Computed values

Sn2OF2 (#12) was studied in r2SCAN+rVV10 shifted to the HSE06 gap, where its absorption threshold for vertical transitions at α = 1 μm⁻¹ equals 3.28 eV, its calculated blueshift of the absorption onset from the bandgap equals 0.15 eV, its absorption threshold for vertical transitions at α = 10 μm⁻¹ equals 3.81 eV, its 589 nm absorption coefficient due to k-conserving transitions equals 0.00 per μm and its ideal solar conversion efficiency of a 0.5 micron thick PV cell without phonon-assisted absorption equals 2.3 %.
Within r2SCAN shifted to the HSE06 gap, KBaGaF6 (#149) is found to have an absorption threshold for vertical transitions at α = 1 μm⁻¹ of 8.56 eV, a calculated blueshift of the absorption onset from the bandgap of 0.39 eV, an absorption threshold for vertical transitions at α = 10 μm⁻¹ of 9.16 eV, a 589 nm absorption coefficient due to k-conserving transitions of 0.00 per μm and an ideal solar conversion efficiency of a 0.5 micron thick PV cell without phonon-assisted absorption of 0.0 %.
Within r2SCAN+rVV10 shifted to the HSE06 gap, K2PrBr5 (#62) (remark: 4f levels left out) is found to have an absorption threshold for vertical transitions at α = 1 μm⁻¹ of 5.22 eV, a calculated blueshift of the absorption onset from the bandgap of 0.13 eV, an absorption threshold for vertical transitions at α = 10 μm⁻¹ of 5.33 eV, a 589 nm absorption coefficient due to k-conserving transitions of 0.00 per μm and an ideal solar conversion efficiency of a 0.5 micron thick PV cell without phonon-assisted absorption of 0.0 %.
Within r2SCAN+rVV10 shifted to the HSE06 gap, ordered NpBr1.5Cl1.5 (#174) is found to have an absorption threshold for vertical transitions at α = 1 μm⁻¹ of 3.72 eV, a calculated blueshift of the absorption onset from the bandgap of 0.04 eV, an absorption threshold for vertical transitions at α = 10 μm⁻¹ of 5.39 eV, a 589 nm absorption coefficient due to k-conserving transitions of 0.00 per μm and an ideal solar conversion efficiency of a 0.5 micron thick PV cell without phonon-assisted absorption of 0.5 %.
SrBiO2Br (#63) was studied in r2SCAN shifted to the HSE06 gap + spin-orbit coupling, where its absorption threshold for vertical transitions at α = 1 μm⁻¹ equals 4.47 eV, its calculated blueshift of the absorption onset from the bandgap equals 0.45 eV, its absorption threshold for vertical transitions at α = 10 μm⁻¹ equals 4.74 eV, its 589 nm absorption coefficient due to k-conserving transitions equals 0.00 per μm and its ideal solar conversion efficiency of a 0.5 micron thick PV cell without phonon-assisted absorption equals 0.0 %.
C12H12N2O6 (P-1) was studied in r2SCAN+rVV10 shifted to the HSE06 gap, where its absorption threshold for vertical transitions at α = 1 μm⁻¹ equals 4.31 eV, its calculated blueshift of the absorption onset from the bandgap equals 0.49 eV, its absorption threshold for vertical transitions at α = 10 μm⁻¹ equals 4.42 eV, its 589 nm absorption coefficient due to k-conserving transitions equals 0.00 per μm and its ideal solar conversion efficiency of a 0.5 micron thick PV cell without phonon-assisted absorption equals 0.0 %.
CsKPaF6 (#163) was studied in r2SCAN shifted to the HSE06 gap, where its absorption threshold for vertical transitions at α = 1 μm⁻¹ equals 4.93 eV, its calculated blueshift of the absorption onset from the bandgap equals 1.95 eV, its absorption threshold for vertical transitions at α = 10 μm⁻¹ equals 5.17 eV, its 589 nm absorption coefficient due to k-conserving transitions equals 0.00 per μm and its ideal solar conversion efficiency of a 0.5 micron thick PV cell without phonon-assisted absorption equals 0.2 %.
Ac2NiO4 (I4/mmm) was studied in r2SCAN+U shifted to the HSE06 gap, where its absorption threshold for vertical transitions at α = 1 μm⁻¹ equals 4.34 eV, its calculated blueshift of the absorption onset from the bandgap equals 1.33 eV, its absorption threshold for vertical transitions at α = 10 μm⁻¹ equals 5.13 eV, its 589 nm absorption coefficient due to k-conserving transitions equals 0.00 per μm and its ideal solar conversion efficiency of a 0.5 micron thick PV cell without phonon-assisted absorption equals 0.0 %.
Eu(BF4)2 (#12) was studied in r2SCAN shifted to the HSE06 gap, where its absorption threshold for vertical transitions at α = 1 μm⁻¹ equals 5.04 eV, its calculated blueshift of the absorption onset from the bandgap equals 0.29 eV, its absorption threshold for vertical transitions at α = 10 μm⁻¹ equals 5.94 eV, its 589 nm absorption coefficient due to k-conserving transitions equals 0.00 per μm and its ideal solar conversion efficiency of a 0.5 micron thick PV cell without phonon-assisted absorption equals 0.0 %.
KH2PO3S (#8) was studied in r2SCAN shifted to the HSE06 gap, where its absorption threshold for vertical transitions at α = 1 μm⁻¹ equals 6.12 eV, its calculated blueshift of the absorption onset from the bandgap equals 0.12 eV, its absorption threshold for vertical transitions at α = 10 μm⁻¹ equals 7.00 eV, its 589 nm absorption coefficient due to k-conserving transitions equals 0.00 per μm and its ideal solar conversion efficiency of a 0.5 micron thick PV cell without phonon-assisted absorption equals 0.0 %.
Within r2SCAN shifted to the HSE06 gap, Na3Dy2HoS6 (#12) (remark: 4f levels left out) is found to have an absorption threshold for vertical transitions at α = 1 μm⁻¹ of 4.03 eV, a calculated blueshift of the absorption onset from the bandgap of 0.83 eV, an absorption threshold for vertical transitions at α = 10 μm⁻¹ of 4.09 eV, a 589 nm absorption coefficient due to k-conserving transitions of 0.00 per μm and an ideal solar conversion efficiency of a 0.5 micron thick PV cell without phonon-assisted absorption of 0.0 %.
TlSO2Cl (#4) was studied in r2SCAN+rVV10 shifted to the HSE06 gap, where its absorption threshold for vertical transitions at α = 1 μm⁻¹ equals 3.58 eV, its calculated blueshift of the absorption onset from the bandgap equals 0.08 eV, its absorption threshold for vertical transitions at α = 10 μm⁻¹ equals 3.65 eV, its 589 nm absorption coefficient due to k-conserving transitions equals 0.00 per μm and its ideal solar conversion efficiency of a 0.5 micron thick PV cell without phonon-assisted absorption equals 0.9 %.
CaCr(CO3)2 (#2) was studied in r2SCAN+U shifted to the HSE06 gap, where its absorption threshold for vertical transitions at α = 1 μm⁻¹ equals 4.81 eV, its calculated blueshift of the absorption onset from the bandgap equals 1.04 eV, its absorption threshold for vertical transitions at α = 10 μm⁻¹ equals 4.96 eV, its 589 nm absorption coefficient due to k-conserving transitions equals 0.00 per μm and its ideal solar conversion efficiency of a 0.5 micron thick PV cell without phonon-assisted absorption equals 0.1 %.
Within r2SCAN+rVV10 shifted to the HSE06 gap, C3H3BrN2 (#14) is found to have an absorption threshold for vertical transitions at α = 1 μm⁻¹ of 5.29 eV, a calculated blueshift of the absorption onset from the bandgap of 0.08 eV, an absorption threshold for vertical transitions at α = 10 μm⁻¹ of 5.41 eV, a 589 nm absorption coefficient due to k-conserving transitions of 0.00 per μm and an ideal solar conversion efficiency of a 0.5 micron thick PV cell without phonon-assisted absorption of 0.0 %.
CsRb2NpO5 (Immm) was studied in r2SCAN shifted to the HSE06 gap, where its absorption threshold for vertical transitions at α = 1 μm⁻¹ equals 4.08 eV, its calculated blueshift of the absorption onset from the bandgap equals 0.99 eV, its absorption threshold for vertical transitions at α = 10 μm⁻¹ equals 4.11 eV, its 589 nm absorption coefficient due to k-conserving transitions equals 0.00 per μm and its ideal solar conversion efficiency of a 0.5 micron thick PV cell without phonon-assisted absorption equals 0.6 %.
Within r2SCAN shifted to the HSE06 gap + spin-orbit coupling, Cs2Rb3NpO6 (#12) is found to have an absorption threshold for vertical transitions at α = 1 μm⁻¹ of 3.40 eV, a calculated blueshift of the absorption onset from the bandgap of 0.45 eV, an absorption threshold for vertical transitions at α = 10 μm⁻¹ of 4.58 eV, a 589 nm absorption coefficient due to k-conserving transitions of 0.00 per μm and an ideal solar conversion efficiency of a 0.5 micron thick PV cell without phonon-assisted absorption of 2.1 %.